Simulation summary

Calculations on the reaction O-H* + Mn(iPr-amd)2 → O-Mn(iPr-amd)* + HiPr-amd (Mn(iPr-amd)2 = bis(N,N'-diisopropylacetamidinato)manganese) at a full inhibitor layer of (dimethylamino)trimethylsilane (bound by SiMe3(NMe2) + H* → SiC3H9* + C2H7N; 0.7 per nm²) on methylated amorphous SiO2 (a model of SiOCH), with 2.8 Si-CH3 and 1.4 OH per nm² (1.45 nm² cell) with HSE06-D3(BJ)//r2SCAN+rVV10 (remark: not checked against measurements; one patch of a glass that a learned potential made; the slab may have a lower form) yield a reaction energy with the products still adsorbed, referenced to the separated reactants of -1.63 eV and a reaction energy from the separated reactants to the separated products of 0.21 eV.
Calculations on trimethylindium adsorbed on a full inhibitor layer of aniline (bound by aniline → C6H6N* + ½ H2; 4.5 per nm²) on bare TiN(100) (1.78 nm² cell) with r2SCAN+rVV10 (remark: not checked against measurements) yield an adsorption energy of the intact molecule, negative when bound of -0.58 eV.
With transition-state theory on rev-vdW-DF2//r2SCAN+rVV10, we obtain for the reaction O-[C6H11]* + Hf(NMe2)4 → O-Hf(NMe2)3* + [C6H11]NMe2 (Hf(NMe2)4 = tetrakis(dimethylamido)hafnium) at a full inhibitor layer of 3-hexyne (bound by hexyne + H* → C6H11*; 2.7 per nm²), less one molecule per cell, on amorphous MoO3 slab with a surface OH density of 4.1 per nm², modeling the native oxide on molybdenum (1.46 nm² supercell, gas pressure 10 Pa) (remark: not checked against measurements; from a constrained structure, not a true saddle; its electronic state is in doubt; one patch of a glass that a learned potential made; with estimated vibrations) a log₁₀ of the net reaction rate per surface site (s⁻¹) at 150 °C, side reactions ignored of -10.6, a log₁₀ of the net reaction rate per surface site (s⁻¹) at 250 °C, side reactions ignored of -9.3 and a log₁₀ of the net reaction rate per surface site (s⁻¹) at 350 °C, side reactions ignored of -8.3.
With transition-state theory on r2SCAN+rVV10, we obtain for the reaction O-H* + Hf(MeCp)2Me(OMe) → O-Hf(MeCp)2Me* + MeOH (Hf(MeCp)2Me(OMe) = methoxo(methyl)bis(methylcyclopentadienyl)hafnium) on amorphous InGaZnO4 with 6.9 OH/nm² (1.16 nm² supercell, gas pressure 10 Pa) (remark: not checked against measurements; one patch of a glass that a learned potential made; the slab has a lower form; with estimated vibrations) an Arrhenius activation energy for desorption of the gaseous product at 250 °C of 1.14 eV, a log10 of the prefactor of desorption of the gaseous product in s⁻¹ at 250 °C of 17.1 and a log10 of the desorption rate constant of the gaseous product in s⁻¹ at 250 °C of 6.1.
Calculations on the reaction [C4H9S]* + ZrCp(NMe2)3 → NMe2* + [C4H9S]Zr(C5H5)(NMe2)2 (ZrCp(NMe2)3 = (cyclopentadienyl)tris(dimethylamido)zirconium) at a full inhibitor layer of butanethiol (bound by BuSH + OH* → C4H9S* + H2O; 3.3 per nm²), less one molecule per cell, on amorphous HfO2 with 6.7 OH/nm² (A = 1.19 nm² per cell) with r2SCAN+rVV10 (remark: not checked against measurements; one patch of a glass that a learned potential made) yield a reaction energy from the separated reactants to the separated products of 1.21 eV.
With transition-state theory on rev-vdW-DF2//r2SCAN+rVV10, we obtain for the reaction HfCp(NMe2)3 → C11H22HfN3* + H* (by C-H scission, on the surface's metal atoms; HfCp(NMe2)3 = (cyclopentadienyl)tris(dimethylamido)hafnium) on Ru(0001), with a quarter layer of O in hcp hollows (2×2) (1.01 nm² cell, gas at 10 Pa) (remark: this method missed its lab check on sticking probabilities; crowded by its periodic images; with estimated vibrations) a common logarithm of the rate coefficient for the reverse process (per second) at 250 °C of 10.7 and a log10 of the reactive sticking coefficient at 250 °C of 0.0.
Calculations on the reaction O-H* + HfCl4 → O-HfCl3* + HCl at a full inhibitor layer of butylphosphonic acid (bound by BuPO3H2 + OH* → PC4H10O3* + H2O; 1.4 per nm²), less one molecule per cell, on native oxide of tungsten, modeled as amorphous WO3 with 4.1 OH per nm² (A = 1.46 nm² per cell) with r2SCAN+rVV10 (remark: one patch of a glass that a learned potential made) yield a H–Cl distance of the forming or breaking bond in the activated complex of 1.44 Å, a Hf–O distance of the forming or breaking bond in the activated complex of 2.09 Å, an O–H distance of the forming or breaking bond in the activated complex of 1.36 Å and a Hf–Cl distance of the forming or breaking bond in the activated complex of 2.67 Å.
With transition-state theory on optB88-vdW//r2SCAN+rVV10, we obtain for the reaction [C4H9S]* + MoOCl4 → Cl* + [C4H9S]MoOCl3* at a full inhibitor layer of butanethiol (bound by BuSH → C4H9S* + ½ H2; 6.1 per nm²) on bare W(110) (1.48 nm² cell, gas at 10 Pa) (remark: not checked against measurements; each molecule is taken to wait as the bound ion; from a constrained structure, not a true saddle; the adsorbed precursor is ionized, so this holds only at about one per cell; the top may be a constrained point on the way into the layer; with estimated vibrations) a log10 k_fwd (k_fwd in s⁻¹, adsorbed reactant) at 400 °C of -11.4.
Calculations on H2 adsorbed on amorphous Si3N4 with 4.3 NH2 and 4.3 NH per nm², carrying the product of Ru(PhEt)(Et-chd) → Ru(PhEt)* + Et-chd (1.16 nm² cell) with HSE06-D3(BJ)//r2SCAN+rVV10 (remark: not checked against measurements; includes a rearrangement of the surface; one patch of a glass that a learned potential made; the precursor's own reaction is doubtful; the reference surface relaxed to a lower form; the slab has a lower form) yield an adsorption energy of the intact molecule, negative when bound of -0.20 eV.
With transition-state theory on optB88-vdW//r2SCAN+rVV10, we obtain for the reaction Hf(NMe2)4 → C8H23HfN4* + H* (by C-H scission; Hf(NMe2)4 = tetrakis(dimethylamido)hafnium) at a full inhibitor layer of butanal (bound by butanal → C4H7O* + ½ H2; 6.1 per nm²), less one molecule per cell, on clean (0001) facet of Co (1.47 nm² supercell, gas pressure 10 Pa) (remark: not checked against measurements; a product has no bond to the surface, and might desorb; an unconfirmed saddle; assumes that the H is carried off; the inhibitors move aside, over an unknown barrier; the reference layer relaxed to a lower form; with estimated vibrations) a log₁₀ of the net reaction rate per surface site (s⁻¹) at 150 °C, side reactions ignored of -17.2, a log₁₀ of the net reaction rate per surface site (s⁻¹) at 250 °C, side reactions ignored of -15.0 and a log₁₀ of the net reaction rate per surface site (s⁻¹) at 350 °C, side reactions ignored of -13.4.
With transition-state theory on optB88-vdW//r2SCAN+rVV10, we obtain for MoO2Cl2 adsorbed on a full inhibitor layer of aniline (bound by aniline + OH* → C6H6N* + H2O; 4.9 per nm²), less one molecule per cell, on ZnO(0001) (wurtzite, hydroxylated, bridging OH 5.6/nm²) (1.44 nm² supercell, gas pressure 10 Pa) (remark: not checked against measurements; the polar slab has an unscreened field; with estimated vibrations) a log10 of the equilibrium fractional coverage by the intact molecule at 400 °C, ignoring reactions of -10.8.
With transition-state theory on optB88-vdW//r2SCAN+rVV10, we obtain for the reaction O-H* + HfCpCl3 → O-HfCl3* + CpH (HfCpCl3 = trichloro(cyclopentadienyl)hafnium) on native-oxide model for ruthenium consisting of a disordered RuO2 layer on Ru(0001) with 3.8 OH per square nanometre (1.57 nm² supercell, gas pressure 10 Pa) (remark: not checked against measurements; its electronic state is in doubt; one patch of a glass that a learned potential made) an Arrhenius activation energy for desorption of the gaseous product at 250 °C of 0.77 eV and a log10 of the desorption rate constant of the gaseous product in s⁻¹ at 250 °C of 9.4.
With transition-state theory on HSE06-D3(BJ)//r2SCAN+rVV10, we obtain for the reaction [C4H10O3P]H* + Ru(EtCp)2 → [C4H10O3P]Ru(EtCp)* + EtCpH (Ru(EtCp)2 = bis(ethylcyclopentadienyl)ruthenium) at a full inhibitor layer of butylphosphonic acid (bound by BuPO3H2 + OH* → PC4H10O3* + H2O; 4.5 per nm²), less one molecule per cell, on m-ZrO2(-111) hydroxylated with 4.5 bridging OH nm⁻² (1.33 nm² supercell, gas pressure 10 Pa) (remark: not checked against measurements; the reference layer relaxed to a lower form; with estimated vibrations) a log10 of the desorption rate constant of the gaseous product in s⁻¹ at 250 °C of 10.4.
With optB88-vdW//r2SCAN+rVV10, we obtain for the reaction Si2H6 → SiH2(SiH3)* + H* on adsorbate-free Ge(100) with p(2×2) dimer buckling (A = 1.28 nm² per cell) (remark: not checked against measurements) a reaction energy with the products still adsorbed, referenced to the separated reactants of -1.16 eV.
Calculations on the initial uptake of dicarbonyl(cyclopentadienyl)cobalt with no inhibitor on Cu(111) (clean) vs. a-HfO2 (6.7 OH nm⁻²) (partial pressure of the precursor: 10 Pa) with transition-state theory on r2SCAN+rVV10 (no better than guessing on published processes) (remark: this method missed its lab check on sticking probabilities; first steps on ideal surfaces, not a film's selectivity; one patch of a glass that a learned potential made; the limits are for a further step that takes 1 s or no time; this approach missed its lab check on selectivity; uptake on Cu(111) may be too high; uptake on HfO2 is rough) yield a lower bound on the orders of magnitude by which uptake is faster on Cu(111) than on HfO2 at 250 °C of 8.3, a lower bound on the orders of magnitude by which uptake is faster on Cu(111) than on HfO2 at 350 °C of 7.0, an upper limit of the common logarithm of the uptake rate on Cu(111) divided by that on HfO2, 250 °C of 10.9 and an upper limit of the common logarithm of the uptake rate on Cu(111) divided by that on HfO2, 350 °C of 9.9.
With r2SCAN+rVV10, we obtain for the reaction Ir(MeCp)(chd) → C12H14Ir* + H* (by C-H scission; Ir(MeCp)(chd) = (1,3-cyclohexadiene)(methylcyclopentadienyl)iridium) on bare Cu(111) (0.88 nm² cell) (remark: not checked against measurements) an annealed-surface reaction energy, separated reactants to adsorbed products of -0.84 eV.
Calculations on H2 adsorbed on O-Mo(PhEt)(PhEt·H)*-modified a-Ta2O5 (4.7 OH per square nanometre), the chemisorbed product of O-H* + Mo(PhEt)2 → O-Mo(PhEt)(PhEt·H)* (A = 1.27 nm² per cell) with transition-state theory on rev-vdW-DF2//r2SCAN+rVV10 (remark: not checked against measurements; includes a rearrangement of the surface; one patch of a glass that a learned potential made; the precursor's own reaction is doubtful; the slab has a lower form) yield an Arrhenius parameter Ea of molecular desorption at 250 °C of 0.22 eV, a log10 of the rate coefficient for molecular desorption in s⁻¹ at 150 °C of 10.4, a log10 of the rate coefficient for molecular desorption in s⁻¹ at 250 °C of 10.9, a log10 of the rate coefficient for molecular desorption in s⁻¹ at 350 °C of 11.2 and a log10 of the rate coefficient for molecular desorption in s⁻¹ at 450 °C of 11.5.
With r2SCAN+rVV10, we obtain for the reaction Hf(NEtMe)4 → HfC9H24N3* + C3H8N* (Hf(NEtMe)4 = tetrakis(ethylmethylamido)hafnium) on pristine NiSi(010) in the Pnma setting, where b is the smallest lattice parameter (A = 2.26 nm² per cell) (remark: the slab has a lower form) a N-Si distance at the transition state (a bond that the reaction forms, shortest of 3) of 1.83 Å, a N-Si distance at the transition state (a bond that the reaction forms, longest of 3) of 2.84 Å, a dTS(Hf–N) of the bond cleaved in the reaction of 2.66 Å, a minimum possible magnitude of the transition state's imaginary frequency of 47 cm⁻¹ and a ZPE(TS) − ZPE(separated reactants) of 0.20 eV.
With rev-vdW-DF2//r2SCAN+rVV10, we obtain for tricarbonyl(trimethylenemethane)ruthenium adsorbed on a full inhibitor layer of butylphosphonic acid (bound by BuPO3H2 → PC4H10O3* + ½ H2; 4.8 per nm²), less one molecule per cell, on bare Pt(111) (1.67 nm² cell) (remark: not checked against measurements; the reference layer relaxed to a lower form) an adsorption energy of the intact molecule, negative when bound of -0.63 eV.
With transition-state theory on r2SCAN+rVV10, we obtain for the reaction Hf(NEtMe)4 → Hf(NEtMe)3* + NEtMe* (opening one of the surface's Si-Si bonds; Hf(NEtMe)4 = tetrakis(ethylmethylamido)hafnium) on Si(100)-2×1:Cl, with a single Cl on every dimer atom (1.18 nm² supercell, gas pressure 10 Pa) (remark: this method missed its lab check on sticking probabilities; a higher saddle may lie on the way; a lower path may exist; an electron probably moves on adsorption; crowded by its periodic images; with estimated vibrations) a log10(A / s⁻¹) for the reaction from the adsorbed state at 250 °C of 8.7 and a log10 k_fwd (k_fwd in s⁻¹, adsorbed reactant) at 250 °C of -22.7.